1. NbW$_2$MoS$_8$ (space group No. 156): GFN1-xTB (tight binding) (remark: doubtful: it relaxed to a cell whose proportions differ from the given one's by over 8%) calculated energy band gap 0.00 eV
2. Cd$_3$Zn$_3$Se$_5$Te (space group No. 156), +1.6% biaxial strain in the (0001) plane: M05-2X calculated energy band gap 3.79 eV
3. Hg$_2$Zn$_2$SeTe$_3$ (space group No. 115): HSE06 calculated energy band gap 0.69 eV
4. InNi8CuSn2 (space group P3m1): AM05 calculated energy band gap 0.00 eV
5. MgPd2Ag (space group P4/mmm): optB88-vdW calculated energy band gap 0.00 eV
6. La$_2$GaTe (space group No. 63): AM05 calculated energy band gap 0.00 eV
7. PuCd3 (space group Pm-3m): PBEsol+SOC (remark: not the ground state) calculated energy band gap 0.00 eV
8. C$_{14}$H$_{12}$N$_2$S$_4$ (space group No. 2), at 2 GPa: r2SCAN calculated energy band gap 0.86 eV
9. Li$_2$NbVSe$_4$ (space group No. 187): r2SCAN0 calculated energy band gap 1.29 eV
10. ScTiPbN (space group No. 164), on the lattice of ScTiSnN: SCAN+rVV10 calculated energy band gap 0.00 eV
11. Rb$_2$CdSi (space group No. 63): HSE06 calculated energy band gap 0.59 eV
12. In$_2$Ga$_4$Te$_3$S$_3$ (space group No. 8): LDA calculated energy band gap 1.02 eV
13. Rb$_2$MnFeC$_6$N$_6$ (space group No. 225), on the lattice of Cs2MnFeC6N6: LDA (remark: doubtful: a control may not isolate what it is meant to, or may not be quite as described) calculated energy band gap 0.71 eV
14. CaLaRu$_4$Ge$_4$ (space group No. 123), on the lattice of CaLaCo4Ge4: HSE03 calculated energy band gap 0.00 eV
15. Cd$_2$Al$_2$Te$_5$ (space group No. 164): PBEsol+D3 calculated energy band gap 0.00 eV
16. GeI3 (space group R-3): GW (G0W0@r2SCAN) calculated energy band gap 3.91 eV